ordered HgTe0.75Se0.25 (Pm, no. 6); HSE06+D3(BJ); electron effective mass 0.17 m_e
WO3 (Pbcm, no. 57), +1.5% [100] uniaxial strain; HSE06; calculated band gap 2.6 eV [observed: unstrained WO3 (phase not stated): band gap 2.8 eV (indirect, approximate)]
BaPt3Cu2 (P6/mmm, no. 191); PBEsol; volume 18 Å³/atom
Pd4Ge (P2/m, no. 10); r2SCAN; calculated band gap 0.0 eV